compound  case  functional  remark  activation barrier (from the adsorbed state) [eV]  transition-state energy (relative to the separated reactants) [eV]  reverse barrier [eV]  overall barrier (largest rise from any state to a later one) [eV]
non-crystalline SiO₂ bearing 4.1 fluorine atoms per nm²  etch step (*O)2SiF2 + COF2(g) → (*O)SiF3 + *OCOF (COF2 breaking the Si-O back bond; once the site has reacted with 1 HF), at the Si that starts bonded to F at 1.56, F at 1.57, O at 1.60 and O at 1.60 Å, whose 1.60 Å bond breaks, 1.45 nm² cell  HSE06-D3(BJ)//r2SCAN+rVV10 with a ωB97M-V cluster correction  r2SCAN+rVV10 missed its lab check on barriers; one patch of a glass that a learned potential made; one site of one small amorphous model; the surface is metastable, as it has a lower form  2.08  1.71  2.25  2.08